lithium calcium lead bromide Li₂CaPbBr₆ in No. 146 | AM05 | mean electronic relative permittivity: 3.849 | long-wavelength refractive index (mean over directions): 1.962 | birefringence (extraordinary less ordinary index): -0.023
Cd₃Zn₂SeTe₄ in No. 119 | SG4 (remark: doubtful) | mean electronic relative permittivity: 9.405 | long-wavelength refractive index (mean over directions): 3.067
FrCs₅H₂F₄ in No. 12 | r2SCAN | mean electronic relative permittivity: 2.493 | long-wavelength refractive index (mean over directions): 1.579
BeZn₂CdSeTe₃ in No. 6 | HLE16 | mean electronic relative permittivity: 6.049 | long-wavelength refractive index (mean over directions): 2.459